Simulation summary

In substituting for Si in plane 3 (site 2, 4 Si neighbors) at the a-Ti0.50Si0.50/Si interface, sample 5 by a tunnelling model on r2SCAN (VASP, relaxed, spin orbit: False) => log₁₀(ρc in Ω·cm²) -9.02
As migration along the Si⁰–Si²⁺–O path at the Si(111)/SiO2 interface under -7.0% strain (model A, entry 8, Si–Si distance 2.41 Å, Si–O–Si angle 130°) by PET-MAD (a learned potential) => E_f (relative to the atom in c-Si) 3.80 eV, reaction energy of the hop 0.499 eV
substitutional phosphorus impurity at the a-Ti0.50(Si,Ge)0.50-on-Si0.5Ge0.5 contact (sample 1, atomic plane 2, Si site 1, first shell of 1 Ge and 3 Si) by PET-MAD (a learned potential, unrelaxed) => segregation energy with respect to a bulk site -0.244 eV
Si⁰–Si²⁺–O hop of oxygen in model A of the interface between (001) silicon and SiO2 (entry path 12, Si–Si bond length 2.33 Å, Si–O–Si bond angle 138°) by HSE06 => E_f (relative to the atom in c-Si) -0.438 eV, reaction energy of the hop 4.60 eV, diffusion barrier 5.04 eV